How well do first-principles methods describe Ca3Fe2Si3O12 garnet?

Transverse speed of sound: calculated: r2SCAN+U 4.78 km/s | measured: 4.85 km/s (andradite (garnet))
Shear modulus: calculated: r2SCAN+U 87.8 GPa; vdW-DF-cx 80.2 GPa; B3LYP 84.3 GPa; r²SCAN 86.9 GPa; BEEF-vdW 74.6 GPa; HSE06 87.4 GPa; vdW-DF3-opt2 80.3 GPa; PBE 74.5 GPa; LDA 85.1 GPa; LAK 86.1 GPa; optB86b-vdW 79.9 GPa; PBE0 87.8 GPa; r2SCAN+rVV10 88.6 GPa; PBEsol 79.4 GPa | measured: 90 GPa (andradite garnet)
Bulk modulus: calculated: HSE06+D3 161 GPa; LDA 161 GPa; PBE 135 GPa; HSE06 153 GPa; r2SCAN+D3 158 GPa; optB86b-vdW 145 GPa; r2SCANh 159 GPa; r²SCAN 155 GPa; PBE+D3 142 GPa; PBEsol 147 GPa; r2SCAN0 165 GPa; rVV10 141 GPa; PBE0 154 GPa; r2SCAN+U 155 GPa | measured: 157 GPa (andradite garnet, adiabatic); 159 GPa (andradite, single crystal, isothermal, static compression); 158.8 GPa (andradite, 298 K)